Calculated properties

r2SCAN+rVV10 predicts that Ba2TeSe in Pmmn has a conduction-band effective mass of 0.41 mₑ.
r2SCAN gives TaVMn2Ir2Al2 in P-4m2, no. 115 a C_abs/V of a small sphere in water (400–700 nm) of 5.7 μm²/μm³ and a C_abs/V of a small sphere in water (700–1350 nm) of 0.89 μm²/μm³.
r2SCAN gives Sc8CoAl3 in P63mc an Al quadrupolar coupling constant C_Q (absolute value) of 3.85 MHz and a highest NQR transition frequency for Al of 1.11 MHz.
r2SCAN gives antimony(III) sulfate in R-3, no. 148 a valence-band separation E_v1 − E_v2 of 0.01 eV.
r2SCAN predicts that Mg6GaSi in Amm2 has a reflectivity at 450 nm of 77 %, a reflectivity at 550 nm of 72 %, a reflectivity at 633 nm of 68 % and a reflectivity at 650 nm of 69 %.
r2SCAN+rVV10 shifted to the HSE06 gap predicts that C12H17ClN2OS in P-1 has an index of refraction at 589 nm along a principal axis tilted 4° from a of 1.69, a refractive index for 589 nm light polarised at an angle of 37° to the b-axis of 1.77 and a n (λ = 589 nm, E at 49° to c) of 1.91.
r2SCAN gives Li2Sr3In in P-3m1, no. 164 a N(E_F) of 0.72 per eV per atom.
r2SCAN gives Ca2Cu3Ga in P63/mmc, no. 194 an orbital-resolved DOS at E_F for Ca 3d (eV⁻¹ per Ca atom) of 0.47, an orbital-resolved DOS at E_F for Cu 3d (eV⁻¹ per Cu atom) of 0.11, an orbital-resolved DOS at E_F for Ga 4s (eV⁻¹ per Ga atom) of 0.037 and an orbital-resolved DOS at E_F for Ga 4p (eV⁻¹ per Ga atom) of 0.72.